FeNiTlS2 (I-4m2), (100) surface, 3.7 Å film | GGA-PBEsol (remark: not the ground state) | density of states within about 0.2 eV of the Fermi level 0.853 states/eV per atom | spin polarisation near the Fermi level -51.83 % | largest spin moment on one atom 2.006 μB
beta-N4Si3, (0001) surface plane, slab thickness = 5.8 Å | DFT-LDA | computed band gap 2.48 eV [lab value: bulk N4Si3 (amorphous): band gap = 5.0 eV (approximate value)]